[PBEsol+SOC + Landauer transport] asymmetric 43.2° grain boundary (5 -8 4)/(-10 -2 1) (Σ35) in bcc W (remark: the same calculation in r2SCAN missed its lab check): ASR (area-specific resistance) = 1.65 fΩ m², R̄ (incident from (5 8̄ 4) grain) = 56.0 %, R̄ (incident from (1̄0 2̄ 1) grain) = 57.6 %, Landauer conductance per unit area = 0.3446 ×10¹⁵ S/m²
[LAK + Landauer transport] hcp Ru(0001) / RuAl(110) (CsCl type) junction, listed from the bottom up, matched at 10:5 surface cells, strained by up to 2.5%, close-packed rows parallel (remark: the same calculation in r2SCAN missed its lab check on sharp joins of pure metals; an idealized interface): ASR (area-specific resistance) = 1.20 fΩ m², electron reflection coefficient R (mean), bottom Ru side incidence = 68.4 %, average electron reflection probability on incidence from the upper RuAl = 60.2 %, Landauer conductance per unit area = 0.5341 ×10¹⁵ S/m²
[PBEsol + Landauer transport] Σ51 (117)[1-10] symmetric tilt grain boundary in fcc Ir (remark: the same calculation in r2SCAN missed its lab check): ASR (area-specific resistance) = 0.591 fΩ m², electron reflection coefficient R (mean) = 54.8 %, Landauer conductance per unit area = 0.9265 ×10¹⁵ S/m²
[LAK + Landauer transport] Σ65 (810)[001] symmetric tilt grain boundary in fcc Cu (remark: the same calculation in r2SCAN missed its lab check; a lower structure may exist; may depend on the cell's size): ASR (area-specific resistance) = 0.0810 fΩ m², electron reflection coefficient R (mean) = 8.28 %, Landauer conductance per unit area = 1.023 ×10¹⁵ S/m²
[PBEsol + Landauer transport] the Σ25 (430)[001] symmetric tilt grain boundary in CsCl-type RuAl (remark: the same calculation in r2SCAN missed its lab check on pure metals' clean boundaries; may depend on the cell's size; its magnetic state is unsure): ASR (area-specific resistance) = 0.807 fΩ m², electron reflection coefficient R (mean) = 52.3 %, Landauer conductance per unit area = 0.6483 ×10¹⁵ S/m²
[r2SCAN + Landauer transport] the Σ3 (111)[1-10] symmetric tilt grain boundary in L12 Al3Sc (remark: this method missed its lab check on pure metals' clean boundaries): ASR (area-specific resistance) = 0.710 fΩ m², electron reflection coefficient R (mean) = 27.9 %, Landauer conductance per unit area = 0.3930 ×10¹⁵ S/m²
[PBEsol + Landauer transport] Mo/Mo via interface, bcc (110) on both sides, with 44.5 O atoms/nm² at the interface, listed from the bottom up, close-packed rows parallel (remark: the same calculation in r2SCAN missed its lab check on sharp joins of pure metals; an idealized interface; its magnetic state is unsure; a lower structure may exist): ASR (area-specific resistance) = 6.35 fΩ m², electron reflection coefficient R (mean) = 88.3 %, Landauer conductance per unit area = 0.1392 ×10¹⁵ S/m²
[r2SCAN + Landauer transport] 12.3 Cl atoms per nm² between two hcp Ru(0001) crystals, listed from the bottom up, close-packed rows parallel (remark: this method missed its lab check on sharp joins of pure metals; an idealized interface; tunneling, so only an order of magnitude): ASR (area-specific resistance) = 254 fΩ m², electron reflection coefficient R (mean) = 99.8 %, Landauer conductance per unit area = 0.003932 ×10¹⁵ S/m²
[PBEsol + Landauer transport] the bcc Mo(110) / L12 Ni3Si(111) junction, listed from the bottom up, matched at 12:4 surface cells, strained by up to 2.5%, each crystal's close-packed rows turned from the last one's by 7° (remark: the same calculation in r2SCAN missed its lab check on sharp joins of pure metals; an idealized interface): ASR (area-specific resistance) = 5.49 fΩ m², electron reflection coefficient R (mean), bottom Mo side incidence = 89.1 %, average electron reflection probability on incidence from the upper Ni₃Si = 53.9 %, Landauer conductance per unit area = 0.1303 ×10¹⁵ S/m²
[LAK + Landauer transport] junction of face-centered cubic copper (111) and hexagonal close-packed ruthenium (0001), listed from the bottom up, matched at 13:12 surface cells, strained by up to 1.4%, each crystal's close-packed rows turned from the last one's by 16° (remark: the same calculation in r2SCAN missed its lab check; an idealized interface): ASR (area-specific resistance) = 1.04 fΩ m², electron reflection coefficient R (mean), bottom Cu side incidence = 49.4 %, mean probability of electron backscattering into the upper Ru for incidence from that side = 67.6 %, Landauer conductance per unit area = 0.5627 ×10¹⁵ S/m²
[LAK + Landauer transport] Σ5 (001) twist grain boundary in C11b MoSi2 (remark: the same calculation in r2SCAN missed its lab check on pure metals' clean boundaries; sensitive to the cell, as the crystal has few channels): ASR (area-specific resistance) = 57.2 fΩ m², electron reflection coefficient R (mean) = 85.5 %, Landauer conductance per unit area = 0.01495 ×10¹⁵ S/m²
[LAK + Landauer transport] fcc Al Σ17[001](530) symmetric tilt GB (remark: the same calculation in r2SCAN missed its lab check): ASR (area-specific resistance) = 0.420 fΩ m², electron reflection coefficient R (mean) = 36.5 %, Landauer conductance per unit area = 0.8691 ×10¹⁵ S/m²
[PBEsol+SOC + Landauer transport] the fcc Ir(111) / 6 atomic planes of Ta-terminated anti-CdI2-type Ta2N(0001) / fcc Ir(111) junction, listed from the bottom up, matched at 9:7:9 surface cells, strained by up to 0.2%, each crystal's close-packed rows turned from the last one's by 19° then 19°, the two leads aligned (remark: the same calculation in r2SCAN missed its lab check on sharp joins of pure metals; an idealized interface): ASR (area-specific resistance) = 1.35 fΩ m², electron reflection coefficient R (mean) = 71.0 %, Landauer conductance per unit area = 0.5254 ×10¹⁵ S/m²
[LAK + Landauer transport] bcc Mo(110) / 7 atomic planes of Ta-terminated WC-type TaN(0001) / bcc Mo(110) junction, listed from the bottom up, matched at 15:14:15 surface cells, strained by up to 0.9%, close-packed rows parallel (remark: the same calculation in r2SCAN missed its lab check on sharp joins of pure metals; an idealized interface): ASR (area-specific resistance) = 40.7 fΩ m², electron reflection coefficient R (mean) = 97.8 %, Landauer conductance per unit area = 0.02407 ×10¹⁵ S/m²
[PBEsol+SOC + Landauer transport] Σ19 (532)[-111] symmetric tilt grain boundary in CsCl-type IrAl (remark: the same calculation in r2SCAN missed its lab check on pure metals' clean boundaries; may not be converged): ASR (area-specific resistance) = 7.11 fΩ m², electron reflection coefficient R (mean) = 68.6 %, Landauer conductance per unit area = 0.09649 ×10¹⁵ S/m²
[LDA + Landauer transport] bcc Mo(110) / 29 O atoms per nm² / hcp Ru(0001) junction, listed from the bottom up, matched at 14:15 surface cells, strained by up to 1.4%, each crystal's close-packed rows turned from the last one's by 11° (remark: the same calculation in r2SCAN missed its lab check on sharp joins of pure metals; an idealized interface; its magnetic state is unsure; a lower structure may exist): ASR (area-specific resistance) = 6.29 fΩ m², electron reflection coefficient R (mean), bottom Mo side incidence = 88.4 %, mean probability of electron backscattering into the upper Ru for incidence from that side = 91.4 %, Landauer conductance per unit area = 0.1430 ×10¹⁵ S/m²
[r2SCAN + Landauer transport] (10-12) twin boundary in WC-type WC (remark: this method missed its lab check on pure metals' clean boundaries): ASR (area-specific resistance) = 4.21 fΩ m², electron reflection coefficient R (mean) = 52.0 %, Landauer conductance per unit area = 0.1233 ×10¹⁵ S/m²
[PBEsol+SOC + Landauer transport] the Σ11 (113)[1-10] symmetric tilt grain boundary in rock-salt HfN (remark: the same calculation in r2SCAN missed its lab check on pure metals' clean boundaries): ASR (area-specific resistance) = 4.52 fΩ m², electron reflection coefficient R (mean) = 83.3 %, Landauer conductance per unit area = 0.1842 ×10¹⁵ S/m²
[LAK + Landauer transport] the fcc Rh(111) / 3.6 Cl atoms per nm² / fcc Rh(111) junction, listed from the bottom up, close-packed rows parallel, the two leads aligned (remark: the same calculation in r2SCAN missed its lab check on sharp joins of pure metals; an idealized interface): ASR (area-specific resistance) = 0.245 fΩ m², electron reflection coefficient R (mean) = 35.2 %, Landauer conductance per unit area = 1.437 ×10¹⁵ S/m²
[LAK + Landauer transport] CsCl-type NiAl(110) / C11b MoSi2(110) junction, listed from the bottom up, matched at 8:5 surface cells, strained by up to 1.7%, each crystal's close-packed rows turned from the last one's by 24° (remark: the same calculation in r2SCAN missed its lab check on sharp joins of pure metals; an idealized interface; sensitive to the cell, as the crystal has few channels): ASR (area-specific resistance) = 10.3 fΩ m², average reflected fraction of electrons incident from the lower NiAl crystal = 93.9 %, average electron reflection probability on incidence from the upper MoSi₂ = 39.0 %, Landauer conductance per unit area = 0.06421 ×10¹⁵ S/m²
[PBEsol+SOC + Landauer transport] the N-terminated rock-salt TaN(111) / fcc Rh(111) junction, listed from the bottom up, matched at 3:4 surface cells, strained by up to 0.1%, each crystal's close-packed rows turned from the last one's by 30° (remark: the same calculation in r2SCAN missed its lab check on sharp joins of pure metals; an idealized interface; a lower structure may exist): ASR (area-specific resistance) = 1.79 fΩ m², average reflected fraction of electrons incident from the lower TaN crystal = 73.0 %, mean probability of electron backscattering into the upper Rh for incidence from that side = 80.2 %, Landauer conductance per unit area = 0.4272 ×10¹⁵ S/m²
[LAK + Landauer transport] Σ7 (111) twist grain boundary in fluorite NiSi2 (remark: the same calculation in r2SCAN missed its lab check on pure metals' clean boundaries): ASR (area-specific resistance) = 4.10 fΩ m², electron reflection coefficient R (mean) = 69.3 %, Landauer conductance per unit area = 0.1691 ×10¹⁵ S/m²
[LAK + Landauer transport] C54 TiSi2(001) / 3 atomic planes of N-terminated rock-salt TiN(111) / bcc Mo(110) junction, listed from the bottom up, matched at 7:18:20 surface cells, strained by up to 3.1%, each crystal's close-packed rows turned from the last one's by 15° then 0°, with a the shortest axis and c the longest (remark: the same calculation in r2SCAN missed its lab check on sharp joins of pure metals; an idealized interface; may not be converged): ASR (area-specific resistance) = 3.83 fΩ m², average reflected fraction of electrons incident from the lower TiSi₂ crystal = 63.4 %, mean probability of electron backscattering into the upper Mo for incidence from that side = 82.9 %, Landauer conductance per unit area = 0.1908 ×10¹⁵ S/m²
[LAK + Landauer transport] the Si-terminated fluorite CoSi2(111) / 8.2 F atoms per nm² / Si-terminated fluorite CoSi2(111) junction, listed from the bottom up, close-packed rows parallel, the two leads aligned (remark: the same calculation in r2SCAN missed its lab check on sharp joins of pure metals; an idealized interface; a lower structure may exist): ASR (area-specific resistance) = 6.31 fΩ m², electron reflection coefficient R (mean) = 83.8 %, Landauer conductance per unit area = 0.1329 ×10¹⁵ S/m²
[r2SCAN + Landauer transport] Au(111)–Ir(111) junction of two fcc metals, listed from the bottom up, matched at 12:13 surface cells, strained by up to 1.5%, each crystal's close-packed rows turned from the last one's by 16° (remark: this method missed its lab check; an idealized interface): ASR (area-specific resistance) = 0.687 fΩ m², electron reflection coefficient R (mean), bottom Au side incidence = 22.9 %, mean probability of electron backscattering into the upper Ir for incidence from that side = 65.3 %, Landauer conductance per unit area = 0.6413 ×10¹⁵ S/m²
[r2SCAN + Landauer transport] the fcc Rh(111) / about 10 Å of melt-quenched TiN / fcc Rh(111) junction, mean of 3 small samples, listed from the bottom up, close-packed rows parallel, the two leads twinned (remark: this method missed its lab check on sharp joins of pure metals; a learned potential made the glass; the film is partly ordered; it has moments that may be an artifact): ASR (area-specific resistance) = 6.06 fΩ m²
[PBEsol+SOC + Landauer transport] bcc W(110) / Ti-terminated C49 TiSi2(010) junction, listed from the bottom up, matched at 9:5 surface cells, strained by up to 1.8%, close-packed rows parallel (remark: the same calculation in r2SCAN missed its lab check on sharp joins of pure metals; an idealized interface; may not be converged; a lower structure may exist): ASR (area-specific resistance) = 10.5 fΩ m², electron reflection coefficient R (mean), bottom W side incidence = 90.2 %, average electron reflection probability on incidence from the upper TiSi₂ = 67.3 %, Landauer conductance per unit area = 0.07486 ×10¹⁵ S/m²
[r2SCAN + Landauer transport] the Σ13 (320)[001] symmetric tilt grain boundary in rock-salt ZrN (remark: this method missed its lab check on pure metals' clean boundaries; may not be converged): ASR (area-specific resistance) = 0.945 fΩ m², electron reflection coefficient R (mean) = 51.5 %, Landauer conductance per unit area = 0.5449 ×10¹⁵ S/m²
[PBEsol + Landauer transport] Σ37 (610)[001] symmetric tilt grain boundary in CsCl-type RhAl (remark: the same calculation in r2SCAN missed its lab check on pure metals' clean boundaries): ASR (area-specific resistance) = 1.94 fΩ m², electron reflection coefficient R (mean) = 47.9 %, Landauer conductance per unit area = 0.2476 ×10¹⁵ S/m²
[PBEsol + Landauer transport] Rh(111)–Ir(111) junction of two fcc metals, listed from the bottom up, strained by up to 0.6%, close-packed rows parallel (remark: the same calculation in r2SCAN missed its lab check; an idealized interface): ASR (area-specific resistance) = 0.0583 fΩ m², electron reflection coefficient R (mean), bottom Rh side incidence = 15.9 %, mean probability of electron backscattering into the upper Ir for incidence from that side = 5.41 %, Landauer conductance per unit area = 1.830 ×10¹⁵ S/m²
[PBEsol + Landauer transport] Sc-rich antiphase domain boundary on (2 1 0), displacement 1/2[1 1̄ 1], in CsCl-type ScAl (remark: the same calculation in r2SCAN missed its lab check on pure metals' clean boundaries; without spin, though a magnetic state lies lower): ASR (area-specific resistance) = 3.00 fΩ m², electron reflection coefficient R (mean) = 53.4 %, Landauer conductance per unit area = 0.1782 ×10¹⁵ S/m²
[PBEsol + Landauer transport] Rh2Si-terminated MnP-type RhSi(101) / 7 atomic planes of N-terminated rock-salt TiN(111) / Rh2Si-terminated MnP-type RhSi(101) junction, listed from the bottom up, matched at 4:14:4 surface cells, strained by up to 3.8%, each crystal's close-packed rows turned from the last one's by 8° then 8°, the two leads aligned (remark: the same calculation in r2SCAN missed its lab check on sharp joins of pure metals; an idealized interface; may not be converged; a lower structure may exist): ASR (area-specific resistance) = 9.73 fΩ m², electron reflection coefficient R (mean) = 67.3 %, Landauer conductance per unit area = 0.06917 ×10¹⁵ S/m²